Simulation summary

HSE06 run on wurtzite AlN [P63mc], Au on Al's site, charge -1, spin 1/2, about C3v symmetry, nucleus: N with 4 Al at 1.91 Å, 3.05 Å from the atom with the most spin finished: nitrogen-14 hyperfine interaction tensor eigenvalue closest to zero = 8.06 MHz, intermediate-magnitude principal value of the ¹⁴N hyperfine tensor = 8.06 MHz, largest-magnitude principal component of the nitrogen-14 hyperfine interaction = 13.9 MHz, part of the ¹⁴N hyperfine constant a_iso due to core-electron spin polarization = -1.76 MHz